First-principles data

Task: estimate the ωB97M-V/SMD//B3LYP-D4 with no outer waters result for the aqueous [Sn(C2O4)(OH)2(H2O)2] complex (octahedral, singlet, ligand bound by 2 carboxyl O; ligand, in any protonation state: oxalate).
Answer: Sn IAO atomic charge 2.01 e, intrinsic atomic orbital charge on the oxalate ligand -1.37 e, mean IAO charge of the hydroxo ligands -0.53 e, IAO group charge averaged over the water ligands 0.21 e and net atomic charge of the most positive H from IAO population analysis 0.453 e

Task: estimate the ωB97M-V/SMD//B3LYP-D4 with no outer waters result for [SnCl3(OH)2(H2O)]⁻(aq) (singlet octahedral complex).
Answer: Sn IAO atomic charge 1.59 e, average Cl ligand charge (IAO) -0.53 e, mean IAO charge of the hydroxo ligands -0.58 e, total IAO partial charge of the H₂O ligand 0.16 e and net atomic charge of the most positive H from IAO population analysis 0.436 e

Q: What does ωB97M-V/SMD//B3LYP-D4 with no outer waters give for [Sn(C3H4N2)(OH)(H2O)]⁺(aq) (distorted trigonal pyramidal, singlet, ligand bound by 1 ring N, protonated at ring N; ligand, in any protonation state: imidazole)?
A: The Sn IAO atomic charge is 1.14 e, the intrinsic atomic orbital charge on the imidazole ligand is 0.29 e, the q_IAO(OH ligand) is -0.59 e, the total IAO partial charge of the H₂O ligand is 0.16 e and the net atomic charge of the most positive H from IAO population analysis is 0.437 e.

Q: What does ωB97M-V/SMD//B3LYP-D4 with no outer waters give for [SnCl(OH)2]⁻(aq) (trigonal-pyramidal geometry, singlet state)?
A: The Sn IAO atomic charge is 0.94 e, the IAO charge on the Cl ligand is -0.66 e, the mean IAO charge of the hydroxo ligands is -0.64 e and the net atomic charge of the most positive H from IAO population analysis is 0.373 e.

Task: estimate the ωB97M-V/SMD//B3LYP-D4 with no outer waters result for the aqueous [Sn(H2PO4)(OH)3(H2O)2] complex (octahedral, singlet, ligand bound by 1 phosphoryl O, protonated at phosphoryl O ×2; ligand, in any protonation state: phosphate).
Answer: Sn IAO atomic charge 1.98 e, H2PO4 ligand charge (IAO) -0.87 e, IAO group charge averaged over the water ligands 0.20 e, mean IAO charge of the hydroxo ligands -0.51 e and net atomic charge of the most positive H from IAO population analysis 0.449 e

Task: estimate the ωB97M-V/SMD//B3LYP-D4 with no outer waters result for the aqueous [Sn(HO2)2(OH)2(H2O)2] complex (octahedral, singlet, ligand bound by 2 O, protonated at O ×2; ligand, in any protonation state: peroxide).
Answer: Sn IAO atomic charge 1.94 e, IAO ligand charge q(HO2), mean per ligand -0.57 e, mean IAO charge of the hydroxo ligands -0.55 e, IAO group charge averaged over the water ligands 0.15 e and net atomic charge of the most positive H from IAO population analysis 0.444 e

Q: What does ωB97M-V/SMD//B3LYP-D4 with no outer waters give for [SnCl3]⁻(aq) (trigonal-pyramidal geometry, singlet state)?
A: The Sn IAO atomic charge is 0.79 e and the average Cl ligand charge (IAO) is -0.60 e.